- Sr2AlNbO6 (Fm-3m): LC-ωPBE computed widest DOS gap near the Fermi level E_F 10.20 eV, computed energy gap between occupied and unoccupied states 10.20 eV
- CdZnS2 (Pna21): WC computed bandgap energy 1.39 eV
- LiCdI3 (C2/m), two-dimensional crystal, 2L: HSE06+D3 computed smallest direct gap 3.794 eV
- Hf4PtPd (P4/mmm), substitutional aluminum on the platinum site (Al_Pt), site fraction 1/4: mTASK DOS within ~0.4 eV of E_F 0.516 states/eV per atom